DFT results

DFT-r2SCAN predicts that AgPdNbO4 (Cc) has a formation enthalpy of -1.6 eV atom⁻¹.